First-principles data

VAu4 (I4/m), (110) surface, ending in Au over Au and V / DFT-r2SCAN / out-of-plane displacement of outer gold atoms (positive away from the slab centre): -0.12 Å
NbO (niobium(II) oxide) (Pm-3m), (110) surface, outermost layer a half-occupied layer of Nb2O2, subsurface NbO / DFT-r2SCAN / out-of-plane displacement of outer niobium atoms (positive away from the slab centre): -0.29 Å / out-of-plane displacement of outer oxygen atoms (positive away from the slab centre): 0.08 Å